Calculated properties

According to r2SCAN, tetragonal NbPd6In (P4/mmm) has a number of electrons in occupied 4d states per Nb atom of 3.9, a mean energy of the filled niobium 4d states measured from the Fermi level of -3.60 eV, a number of electrons in occupied 4d states per Pd atom of 9.3, a mean energy of the filled palladium 4d states measured from the Fermi level of -3.41 eV, a number of electrons in occupied 5s states per In atom of 1.2 and a mean energy of the filled indium 5s states measured from the Fermi level of -6.14 eV.
According to r2SCAN+rVV10, tetragonal Sr2GaO3Br (P4/nmm) has a number of electrons in occupied 4s states per Ga atom of 0.5, a centroid of the occupied Ga 4s PDOS (E_VBM = 0) of -5.90 eV, a number of electrons in occupied 4p states per Ga atom of 0.8, a centroid of the occupied Ga 4p PDOS (E_VBM = 0) of -3.39 eV, a number of electrons in occupied 2p states per O atom of 5.2 and a centroid of the occupied O 2p PDOS (E_VBM = 0) of -1.85 eV.
According to HSE06, monoclinic Rb2GaPu3O12 (C2/m) has a computed energy band gap of 2.47 eV.
At the r2SCAN level, monoclinic ScZr5Ir6 (C2/m) shows a L* value of 78, a redness (a*) of 0.00, a b* value of 8 and a CIELAB chroma C* of 8.
At the r2SCAN level, monoclinic Au4AlSn (C2/m) shows a number of electrons in occupied 5d states per Au atom of 9.7, a mean energy of the filled gold 5d states measured from the Fermi level of -4.91 eV, a number of electrons in occupied 3p states per Al atom of 2.3, a mean energy of the filled aluminum 3p states measured from the Fermi level of -4.32 eV, a number of electrons in occupied 5s states per Sn atom of 1.7 and a mean energy of the filled tin 5s states measured from the Fermi level of -7.09 eV.
According to r2SCAN, hexagonal CaGa2P2 (P63/mmc) has a number of electrons in occupied 4s states per Ga atom of 1.1, a centroid of the occupied Ga 4s PDOS (E_VBM = 0) of -7.74 eV, a number of electrons in occupied 4p states per Ga atom of 1.9, a number of electrons in occupied 3p states per P atom of 4.1 and a centroid of the occupied P 3p PDOS (E_VBM = 0) of -3.78 eV.
According to r2SCAN, tetragonal Y2Cu2Bi (P4/mbm) has a DOS at the Fermi level (SOC included) of 0.43 per eV per atom.
At the r2SCAN+rVV10 level, monoclinic CaLa2I6 (C2/m) shows a V/N of 40.9 A^3/atom.
At the HSE06 level, C18H9F4NO2 (P-1) shows a computed energy band gap of 2.65 eV.
According to r2SCAN, tetragonal Na3Tl5 (I4/mmm) has an unscreened free-electron (Drude) plasma energy of 6.34 eV, a smallest principal value of unscreened ħω_p of 4.95 eV, a lowest volume plasmon energy Ep of 9.56 eV, a −ε1/ε2 at 633 nm of 3.0, a total solar absorptance of an opaque surface of 14 % and a visible transmittance T_vis at a film thickness of 10 nm of 41 %.
According to r2SCAN, 119Sn Mössbauer spectroscopy of orthorhombic BaRh2Sn3 (Cmcm) has a mean isomer shift δ with respect to CaSnO3 or SnO2 of 1.71 mm/s.
According to r2SCAN, Li3Sc2USe6 (C2/m) has a mean atoms-in-molecules (AIM) charge on Li of 0.91 e, a mean atoms-in-molecules (AIM) charge on Sc of 1.79 e, a mean atoms-in-molecules (AIM) charge on U of 1.85 e and a mean atoms-in-molecules (AIM) charge on Se of -1.36 e.
According to r2SCAN, Mn4Ga11 (P-1) has an enthalpy of formation of -0.09 eV per atom.
According to r2SCAN, SrCoNi2 (R-3m) has a V/N of 18.6 A^3/atom.
At the r2SCAN level, orthorhombic ordered BaIn0.5Ga0.5 (Amm2) shows a number of electrons in occupied 5p states per Ba atom of 6.0, a mean energy of the filled barium 5p states measured from the Fermi level of -14.21 eV, a number of electrons in occupied 5s states per In atom of 1.4, a mean energy of the filled indium 5s states measured from the Fermi level of -5.11 eV, a number of electrons in occupied 5p states per In atom of 2.8 and a mean energy of the filled indium 5p states measured from the Fermi level of -1.38 eV.
At the r2SCAN level, orthorhombic Ba2NbO3N (Cmcm) shows a mh* along c of 0.25 m_e and a hole effective mass along b of 0.68 m_e.